Computed values

PBEsol ΔSCF on r2SCAN geometries run on TiN(001)/a-HfO2/TiN(001) MIM structure with 5.2 added oxygen atoms per nm², added Ti atom (bonded to 6 O at 1.80 to 2.42 Å; 2.6 Å into the amorphous HfO2 from the electrode's outer plane) at Ti on Hf's site (2.6 Å into the amorphous HfO2 from the electrode's outer plane) in a stack (remark: atoms' shifts narrowly missed their lab check; one small model of the interface; the stack has a lower, rebuilt form; a final state screened by an electron from the metal, up to 1 eV under the poorly screened one) finished: core-level Ti 2p3/2 binding energy (from the Fermi level, calibrated to one measured line) = 457.34 eV, core-level Ti 2p binding-energy shift (relative to the mean line inside the electrode without the defect) = 1.83 eV, initial-state part of the Ti 2p shift (relative to the mean line inside the electrode without the defect) = 1.49 eV, final-state (screening) part of the Ti 2p shift (relative to the mean line inside the electrode without the defect) = 0.34 eV
CCSD(T)//ωB97X-D3(BJ) run on gas-phase ion-pair dissociation e⁻ + WFCl2 → WCl2⁺ + F⁻ + e⁻ (remark: not checked against measurements) finished: thermochemical threshold energy at 0 K = 10.32 eV
HSE06 ΔSCF run on coherently strained Al0.25Ga0.75N on GaN(0001), Al atom (bonded to 4 N at 1.90 Å; 1.0 Å into the Al0.25Ga0.75N from the interface at the N face (000-1) of GaN) in a stack (remark: atoms' shifts narrowly missed their lab check; one small model of the interface; the alloy is an ordered stand-in; the frozen core made Al's shifts 12% off in test molecules) finished: core-level Al 2p binding-energy shift (relative to the mean line inside the Al0.25Ga0.75N) = -0.02 eV
HSE06-D3(BJ)//r2SCAN+rVV10 run on β-Si3N4(0001) with 6.0 × 10¹⁴ NH2/cm² and 6.0 × 10¹⁴ NH/cm², etch step (*N)2(*NH)SiF + PF5(g) → (*N)2SiF2···*NH(PF4) (PF5 adding across the Si-N back bond (to *NH)), 1.50 nm² cell (remark: r2SCAN+rVV10 missed its lab check on barriers; a higher saddle may lie on the way; other bonds change too; the saddle covers only a later part of the step; the saddle covers only part of the step) finished: reverse barrier = 0.16 eV
PBEsol run on CdZr [P4/nmm] finished: lattice constant a = 3.075 Å, lattice constant c = 8.900 Å; vs experiment: a = 3.124, c = 8.75 Å (B11)
harmonic transition-state theory on optB88-vdW//rev-vdW-DF2 run on acetylacetonate release AlH2(acac)* → AlH2* + acac* on ruthenium (0001), acac: acetylacetonate (remark: the same calculation in rev-vdW-DF2 missed its lab check on barriers) finished: log10 of the forward rate constant in s⁻¹ (200 °C) = -6.7, log10 of the forward rate constant in s⁻¹ (300 °C) = -3.4, log10 of the forward rate constant in s⁻¹ (400 °C) = -1.1, log10 of the backward rate constant in s⁻¹ (300 °C, per site at unit coverages) = 7.5, log10 of the reaction probability per collision from the gas (300 °C) = 0.0
r2SCAN+rVV10 run on OH-terminated amorphous HfO2 (6.7 OH nm⁻²), reaction C5H13O3Si* + H* → C5H14O3Si at a full inhibitor layer of trimethoxy(propyl)silane (bound by Si(nPr)(OMe)3 + H* → SiC5H13O2* + CH4O; 2.5 per nm²), 1.19 nm² cell (remark: this method missed its lab check on layers' densities and losses; one patch of a glass that a learned potential made) finished: reaction energy (to the adsorbed products) = 1.12 eV, reaction energy (to the separated products) = 2.25 eV, desorption energy of the gaseous product = 1.13 eV
r2SCAN+rVV10 run on α-AlF3(01-12) at its sixfold site, ligand transfer F* + GeCl4 → Cl* + GeFCl3, which hands Cl to a top Al atom (originally bonded to 6 F), 1.92 nm² cell (remark: the saddle may be that of another motion) finished: Bader charge of the reacting Al atom at the transition state = 2.66 e, Bader charge of the reacting F atom at the transition state = -0.89 e, Bader charge of the reacting Ge atom at the transition state = 1.97 e, Bader charge of the reacting Cl atom at the transition state = -0.54 e
rev-vdW-DF2 run on hydroxylated bixbyite In2O3(111) surface with 3.4 bridging OH/nm², band of the skeletal bend at Si bonded to three C and O (mixed with the skeletal bend at In bonded to six O; the lower in wavenumber of 2 such; one mode per cell) at the reacting site after the step O-H* + SiMe3(NMe2) → O-SiMe3* + HNMe2, 1.8 nm² cell (remark: such values missed their lab check in r2SCAN+rVV10; the product may have lower forms; less sure, as it couples to atoms that were held) finished: harmonic wavenumber = 290 cm-1
r2SCAN+rVV10 run on clean α-Al2O3(0001), Si atom (in SiH; bonded to H, and to 3 O of the surface) of reacted SiH2I2 (split into SiH (on O), H (on Al) and 2 × I (on Al)), coverage 0.73 per nm² (remark: other products may be lower) finished: bond length Si-H = 1.46 Å, shortest bond length Si-O (to the surface) = 1.64 Å, longest bond length Si-O (to the surface) = 1.65 Å, height above the adsorbate-free surface's top heavy atom = 0.8 Å
HSE06 run on FeSi-type ruthenium monosilicide, cobalt interstitial (remark: this charge state isn't settled) finished: distance from the Co atom to its nearest neighbour, Si (charge -3) = 2.07 Å
PBE0-D3(BJ)//ωB97X-D3(BJ) run on gas-phase reaction MoOCl4 + SiCl(OSiH3)3 → Mo(OSi(OSiH3)3)Cl5, second reactant: a molecular model of a chloride; surface modeled: silica (remark: not checked against measurements) finished: activation enthalpy at 298 K (from separated reactants, singlet path) = 103.4 kJ/mol